Calculated properties

formula, system, theory, remark, result
Si–N bond cleavage in Si(NH2)2(OH)-NHSiH3 (silicon nitride cluster model) via acid hydrolysis with aqueous H3O⁺, "2 extra explicit H2O, [etchant] = 1 M, associative pathway", ωB97M-V/C-PCM//B3LYP-D4, "this method missed its lab check; in ωB97M-V/SMD it lies below a neighboring minimum, so is no barrier from that side", "Gibbs energy of the third transition state relative to the separated reactants (Si-O forms, 25 °C) -51.7 kJ/mol"
Ga–P oxidation by H2O2(aq) in GaP modeled as the Ga(OH)2(H2O)-PH2 cluster, "explicit solvation by 4 extra waters, 1 molar etchant, oxidation in more than one elementary step", ωB97M-V/C-PCM//B3LYP-D4, "this method missed its lab check; probably too high, as this functional overestimates saddles with a long O-O bond; includes the metal's uptake of water; the metal may hold too few waters", "Gibbs energy of the third transition state relative to the separated reactants (P-O forms, Ga-P breaks, O-O breaks and H transfer, 25 °C) 92.9 kJ/mol"
the aqueous oxidation of the Ge-Si bond of Ge(SiH3)(OH)2-SiH3 (a cluster model of SiGe) by H2O2 with NH3, "3 further explicit waters, etchant at 1 mol/L, its parts already together, multistep oxidation", ωB97M-V/C-PCM//B3LYP-D4, this method missed its lab check, "Gibbs energy of the third transition state relative to the separated reactants (Ge-O forms, O-O breaks and H transfer, 25 °C) 45.3 kJ/mol"
aqueous cleavage of the Si-O bond of Si(OH)3-OAs(OH)2 (a cluster model of arsenic-doped oxide) by HF2⁻ with NH4⁺, "3 additional explicit water molecules, 1 M preassociated etchant, associative pathway", LC-ωPBE-D3(BJ)/SMD//B3LYP-D4, "this method missed its lab check; in ωB97M-V/SMD it lies below a neighboring minimum, so is no barrier from that side", "Gibbs energy of the third transition state relative to the separated reactants (Si-O breaks, 25 °C) 33.3 kJ/mol"
Si–H bond cleavage in SiH(OH)2-H by F⁻ in aqueous solution, "3 extra explicit H2O, [etchant] = 1 M, associative pathway", ωB97M-V/C-PCM//B3LYP-D4, "this method missed its lab check; in ωB97M-V/SMD it lies below a neighboring minimum, so is no barrier from that side", "Gibbs energy of the third transition state relative to the separated reactants (H transfer, 25 °C) 39.6 kJ/mol"
the aqueous cleavage of the Si-N bond of Si(NH2)3-NH2 (a cluster model of silicon nitride) by H3PO4 with H3O⁺, "3 further explicit waters, etchant at 1 mol/L, its parts already together, associative path", ωB97M-V/C-PCM//B3LYP-D4, this method missed its lab check, "Gibbs energy of the third transition state relative to the separated reactants (Si-O forms, 25 °C) -79.8 kJ/mol; Gibbs energy of the fifth intermediate relative to the separated reactants (adduct, 25 °C) -179.1 kJ/mol"
aqueous Si–Si hydrolysis of the silicon model cluster Si(SiH3)F2–SiH3, "microsolvated by 6 additional waters, in pure water, associative channel", LC-ωPBE-D3(BJ)/SMD//B3LYP-D4, "this method missed its lab check; in ωB97M-V/SMD it lies below a neighboring minimum, so is no barrier from that side", "Gibbs energy of the third transition state relative to the separated reactants (2 H transfers, 25 °C) 74.0 kJ/mol"
aqueous cleavage of the Si-O bond of Si(OH)2-O in the ring Si(OH)2O(SiH2O)3 (a cluster model of SiO2) by HF with HCl, "3 additional explicit water molecules, 1 M preassociated etchant, associative pathway", PBE0-D3(BJ)/SMD//B3LYP-D4, "this method missed its lab check; in ωB97M-V/SMD it lies below a neighboring minimum, so is no barrier from that side", "Gibbs energy of the third transition state relative to the separated reactants (H transfer, 25 °C) 48.5 kJ/mol; Gibbs energy of the fourth transition state relative to the separated reactants (Si-O breaks, 25 °C) 48.5 kJ/mol"
the aqueous cleavage of the Hf-O bond of Hf(OH)3-OZr(OH)3 (a cluster model of doped or mixed HfO2) by H2O2 (keeping its O-O bond), "3 further explicit waters, etchant at 1 mol/L, a path on which the metal first binds the new group", r2SCAN-D4/SMD//B3LYP-D4, "this method missed its lab check; in ωB97M-V/SMD it lies below a neighboring minimum, so is no barrier from that side; includes the metal's uptake of water; the metal may hold too few waters; forms with a further bridge, which can be much lower, were left out", "Gibbs energy of the third transition state relative to the separated reactants (H transfer, 25 °C) -119.2 kJ/mol"
Si–O bond cleavage in SiF3-OSi(OH)3 (a cluster model of SiO2) by HF2⁻ in aqueous solution, "6 extra explicit H2O, [etchant] = 1 M, associative pathway", LC-ωPBE-D3(BJ)/SMD//B3LYP-D4, "this method missed its lab check; in ωB97M-V/SMD it lies below a neighboring minimum, so is no barrier from that side", "Gibbs energy of the third transition state relative to the separated reactants (H transfer, 25 °C) -42.4 kJ/mol"
HF-induced splitting of SiF3-OSiH3 (SiO2 model cluster) at its Si–O bond under aqueous conditions, "4 extra explicit H2O, [etchant] = 1 M, associative pathway", LC-ωPBE-D3(BJ)/SMD//B3LYP-D4, "this method missed its lab check; in ωB97M-V/SMD it lies below a neighboring minimum, so is no barrier from that side", "Gibbs energy of the third transition state relative to the separated reactants (H transfer, 25 °C) 2.0 kJ/mol"
the aqueous cleavage of the Ge-O bond of Ge(OH)-OGeOH (a cluster model of GeO) by HF with H3O⁺, "3 further explicit waters, etchant at 1 mol/L, its parts already together, associative path", ωB97M-V/C-PCM//B3LYP-D4, "this method missed its lab check; in ωB97M-V/SMD it lies below a neighboring minimum, so is no barrier from that side", "Gibbs energy of the third transition state relative to the separated reactants (H transfer, 25 °C) -42.1 kJ/mol"
aqueous acid attack by H3O⁺ on cluster-modeled SiO2 (SiF3-OSiH3) with hydrolytic Si-O bond rupture, "1 extra explicit H2O, 1 M etchant, associative mechanism", LC-ωPBE-D3(BJ)/SMD//B3LYP-D4, "this method missed its lab check; in ωB97M-V/SMD it lies below a neighboring minimum, so is no barrier from that side; with so few waters the separated reactants lie too high, so the etchant seems too reactive", "Gibbs energy of the third transition state relative to the separated reactants (Si-O breaks, 25 °C) 82.8 kJ/mol"
Y-O bond breaking by F⁻(aq) in Y2O3 modeled as an YF2(H2O)-OY(OH)2(H2O) cluster, "3 additional explicit waters, etchant concentration 1 mol/L, via initial coordination of the entering group to the metal", LC-ωPBE-D3(BJ)/SMD//B3LYP-D4, "this method missed its lab check; in ωB97M-V/SMD it lies below a neighboring minimum, so is no barrier from that side; includes the metal's uptake of water; the metal may hold too few waters; forms with a further bridge, which can be much lower, were left out", "Gibbs energy of the third transition state relative to the separated reactants (Y-O breaks, 25 °C) -36.7 kJ/mol"
HF-induced splitting of Si(OH)F2-OSiH3 (SiO2 model cluster) at its Si–O bond under aqueous conditions, "no extra explicit waters, [etchant] = 1 mol/L, by an associative mechanism", DLPNO-CCSD(T)/CBS//B3LYP-D4 plus ωB97M-V/SMD solvation, "this method missed its lab check; in ωB97M-V/SMD it lies below a neighboring minimum, so is no barrier from that side", "Gibbs energy of the third transition state relative to the separated reactants (Si-O breaks, 25 °C) 20.0 kJ/mol"
Ge–O bond cleavage by HCl in the germanium silicate cluster model GeF3-OSi(OH)3 in aqueous solution, "3 additional explicit water molecules, 1 M preassociated etchant, associative pathway", r2SCAN-D4/SMD//B3LYP-D4, "this method missed its lab check; in ωB97M-V/SMD it lies below a neighboring minimum, so is no barrier from that side", "Gibbs energy of the third transition state relative to the separated reactants (H transfer, 25 °C) -42.5 kJ/mol; Gibbs energy of the fourth transition state relative to the separated reactants (H transfer, 25 °C) -29.9 kJ/mol"